{"formula": "monoclinic (P21/c) HfO2 with Se on 3.12% of the anion sites", "case": "stress-free, Hf32O62Se2 cell", "xc": "r2SCAN meta-GGA", "remark": "not checked against measurements", "short lattice constant of the pseudocubic cell [Å]": 5.146, "intermediate pseudo-cubic cell parameter [Å]": 5.255, "pseudocubic long-axis length [Å]": 5.259}